With SCAN0, we obtain for Pb2Ti3O8 (C2/m, no. 12) a computed Eg (direct) of 4.113 eV.
Calculations on B3AlP3As (Amm2, no. 38) (pressure: 1.5 GPa) with HSE yield a computed Eg (direct) of 0.740 eV.